PBEsol predicts that Ba1 Sb3 in P21/c (external pressure of 8 GPa) has a volume per atom of 27 Å3/atom.
r²SCAN+D3(BJ) predicts that C4H8N2O2Se in P-1 (external pressure of 4.5 GPa) (remark: doubtful: the cell isn't fully relaxed) has a volume per atom of 8 Å3/atom.